When CdAlSbSe (R3m) is calculated with HSE, the computed direct band gap is 1.03 eV and the ρ_calc is 4.85 g/cm³.
When tetragonal InCu2BS4 (No. 82) is calculated with r²SCAN, the shear modulus G is 39 GPa and the Young's modulus E is 103 GPa.
When chalcopyrite silver aluminum telluride is calculated with r²SCAN, the high-frequency dielectric constant ε_∞ (r2SCAN) is 7.53.
We ran TASK on triclinic Cr2Ca5N7 (No. 2) and found that its computed energy difference ΔE_g between the smallest direct and fundamental band gaps in TASK is 0.02 eV.
When monoclinic Nb3Se5Br7 (No. 11) is calculated with r2SCAN+rVV10, the ρ_calc is 5.03 g/cm³, the energy relative to the most stable decomposition products is 10 meV atom⁻¹ and the cohesive energy E_c is 3.87 eV/atom.
When Cu2GeTe2Se (Cc) (temperature: 300) is calculated with HSE, the four-phonon contribution to the total scattering rate of heat-carrying phonons at 300 K (HSE06) is 11.3 % and the thermal-conductivity-weighted median phonon mean free path at 300 K from HSE06 BTE calculations is 115.5 nm.
We ran r²SCAN on hexagonal CrZnLa3S7 (No. 173) and found that its heat of formation is -1.93 eV/atom.
When CdGa4As4S (I-4) (temperature: 300) is calculated with r2SCAN+rVV10, the lattice thermal conductivity along the c axis at 300 K (BTE, r2SCAN) is 6.73 W/m·K.